Calculated properties

- SnSrS2 [Pmm2]: MACE-MPA-0 (machine-learned potential) formation enthalpy -1.28 eV atom⁻¹
- SnIn2Au2Sb [Pmm2]: MACE-MPA-0 (machine-learned potential) atomic volume 25.9 A^3/atom
- AlGaP2 [P3m1], at 0.5 GPa: PW91 atomic volume 20.9 A^3/atom
- HfTiO4 (hafnium titanate) [Pmmm], +1.5% [010] uniaxial strain: PBEsol calculated E_g^dir 1.915 eV